Calculated properties

| formula | theory | formation energy from the elements [eV/atom] |
|---|---|---|
| cubic perovskite potassium iron(II) fluoride | r²SCAN | -2.68 |